First-principles data

RPBE predicts that a single Al adatom on Al(111) with a 3:1 Al:Cu mixed surface layer (remark: the same calculation in r2SCAN+rVV10 missed its lab check on metal adatoms; the added element's arrangement is assumed) has an adsorption energy from the free atom (negative if bound) of -2.810 eV.
PBE0-D3(BJ)//ωB97X-D3(BJ) predicts that the gas-phase dissociation Hf(OMe)4(OMe2) → Hf(OMe)3(OMe2) + OCH3 (remark: not checked against measurements) has a bond dissociation energy at 0 K of 4.89 eV.
r2SCAN gives the (Si_In–V_P) defect complex in InP (indium phosphide) (defect charge of 0) (remark: such values missed their lab check, which had only other elements; one k-point can split like atoms by about 0.3 eV) an initial-state P 2p binding-energy shift from the perfect crystal (mean over 2 atoms 4.2 Å from the defect's centre) of -0.06 eV, an initial-state In 3d binding-energy shift from the perfect crystal (one atom 4.3 Å from the defect's centre, the lower in value of 2 sorts there) of 0.04 eV, an initial-state In 3d binding-energy shift from the perfect crystal (mean over 2 atoms 4.3 Å from the defect's centre, the higher in value of 2 sorts there) of 0.13 eV and an initial-state P 2p binding-energy shift from the perfect crystal (mean over 2 atoms 4.3 Å from the defect's centre) of 0.21 eV.
rev-vdW-DF2 gives the reaction Rh(acac)(cod)* → Rh(cod)* + acac* on Rh(111) precovered with 11.4 Al per nm² (1.57 nm² cell, acac: acetylacetonate, cod: 1,5-cyclooctadiene) (remark: this method missed its lab check on clean surfaces' barriers; the layer has a lower arrangement that the search missed; the search may have missed a lower arrangement of the layer) an energy of the transition state relative to the gas-phase reactant of -4.08 eV.
r2SCAN gives a Ga atom (neighbours O at 1.85, 1.88, 1.96, 2.01 and 2.17 Å; nearest metal Ga at 3.03 Å; 1.77 Å from the defect) at an O vacancy (charge +2; the missing O was bonded to 3 Ga; nearest metals Ga at 1.8 Å, Ga at 2.5 Å, Ga at 2.5 Å, Ga at 2.5 Å and Ga at 3.1 Å) in amorphous Ga2O3 (remark: such values missed their lab check; a learned potential made the glass; includes a lasting rearrangement of the glass) a quadrupole coupling C_Q of ⁷¹Ga of -17.4 MHz and a field-gradient asymmetry η of 0.77.
r2SCAN with half a core hole gives an O atom (neighbours Zn at 1.98 Å (which has 4 O), In at 2.08 Å (5 O), In at 2.15 Å (6 O)) in amorphous In-Zn oxide (In:Zn = 5:1) (defect-free, quenched sample 3, 1 eV broadening, energy scale calibrated to ZnO's measured peak) (remark: not checked against measurements; a learned potential made the glass) a peak cross-section of the O K-edge absorption (1st of 3 peaks) of 0.97 Mb, a peak cross-section of the O K-edge absorption (2nd of 3 peaks) of 0.92 Mb and a peak cross-section of the O K-edge absorption (3rd of 3 peaks) of 0.46 Mb.
HSE06 gives the (C_O–P_Si) defect complex in α-quartz silica (most stable configuration of each charge state) (remark: not checked against measurements) a relaxation volume (charge +1, Fermi level at the valence band top) of -0.4 Å³ and a relaxation volume (charge +1, Fermi level at the conduction band bottom) of 16.4 Å³.
r2SCAN gives W diffusion along the coincidence interface of Ru(0001) with Ti(0001) (16:13 surface unit cells, twist angle 13.9°, in-plane strain in Ti of 2.2% and 2.2%) (remark: this method missed its lab check; an idealized interface) an energy of the substitutional W above the most stable state of W there of 0.00 eV.
r2SCAN+rVV10 gives the band of the skeletal bend at N bonded to two C and two Mo (mixed with the rock of CH3 bonded to N; symmetric Mo-N stretch of N bonded to two C and two Mo; one mode per cell) at the reacting site before the step NMe2* → MeN=CH2* + H* (earlier: NMe2 is adsorbed alone) on bare (110)-oriented Mo (1.1 nm² supercell) a share of the named motion in the band of 49 %.
LAK on r2SCAN geometries predicts that a Ga atom (bonded to 4 O; 3.97 Å from the defect) at an O vacancy holding one H (charge +1; as H on metal; the missing O was bonded to 2 Ga and 1 Zn; nearest metals Zn at 1.9 Å, Ga at 2.0 Å, Ga at 3.1 Å, Zn at 3.3 Å and Zn at 3.5 Å) in amorphous Ga-Zn oxide (Ga:Zn = 1:1) (remark: such values missed their lab check; a learned potential made the glass) has a quadrupole coupling C_Q of ⁷¹Ga of -15.7 MHz.
HSE06 on r2SCAN geometries predicts that MgZnO₂ (Pmc2₁) with 12.5% Nb substitution for Mg (2.6×10²¹ cm⁻³) (chemically ordered alloy, periodic neutral impurities, r2SCAN lattice of the undoped host, spin-orbit coupling neglected) (remark: not checked against measurements) has a mean energy of the majority-spin Nb d level in the conduction band (above the valence band edge) of 6.81 eV, a bottom of the majority-spin Nb d level in the conduction band (above the valence band edge) of 6.38 eV, a top of the majority-spin Nb d level in the conduction band (above the valence band edge) of 7.95 eV, a filling of the majority-spin Nb d level in the conduction band of 0.0 % and a share on Nb of the majority-spin Nb d level in the conduction band of 51 %.
r2SCAN predicts that Si on Al's site next to Zr on Al's site in α-Al2O3 in R-3c (in its lowest form at each charge) (remark: not checked against measurements) has a relaxation volume (charge -2, Fermi level at the valence band top) of 26.9 Å³, a relaxation volume (charge -2, Fermi level at the conduction band bottom) of 11.0 Å³, a slope of the formation energy with tensile biaxial strain in the (001) plane (charge -2, Fermi level at the valence band top) of -1080 meV/% and a slope of the formation energy with tensile strain under uniaxial stress along [100] (charge -2, Fermi level at the valence band top) of -381 meV/%.